We ran GGA-PBEsol on NbPS4 (I-4) (-1% biaxial strain in the (001) plane) (remark: without LO-TO splitting) and found that its highest Γ-point phonon frequency is 435 cm^-1. When Mg3O4Zn (Pm-3m) (at 5 GPa) is calculated with r²SCAN (remark: without LO-TO splitting), the highest Γ-point phonon frequency is 552 cm^-1. When B4N3P (Imm2) is calculated with PBE+D4 (remark: without LO-TO splitting), the highest Γ-point phonon frequency is 1533 cm^-1. When NaBiF4 (R-3m) is calculated with GGA-PBE (remark: without LO-TO splitting), the highest Γ-point phonon frequency is 414 cm^-1.